DFT results

amorphous InGaZnO4 of low density (5.24 g/cm³), Zn atom (bonded to 4 O at 1.90 to 2.14 Å), defect-free, quenched sample 7; r2SCAN with semicore states (remark: such values missed their lab check; a learned potential made the glass); zinc-67 quadrupolar coupling C_Q -23.9 MHz